Calculated properties

We ran HSE06 on C_Si–As_Si in alpha-quartz silicon dioxide (charge 0, spin 1/2, about C1 symmetry, nucleus: O with 1 C at 1.39 Å and 1 Si at 1.66 Å, 3.94 Å from the atom with the most spin) (remark: this charge is never the stable one) and found that its isotropic ¹⁷O hyperfine coupling a is -3.82 MHz, its axial ¹⁷O hyperfine coupling b (A∥ = a + 2b) is -6.50 MHz, its quadrupole coupling eQVzz/h of ¹⁷O is -9.87 MHz, its field-gradient asymmetry η is 0.39, its net spin on the atom (in its Voronoi cell) is 0.034 electrons and its net s spin on the atom (in its PAW sphere) is 0.001 electrons.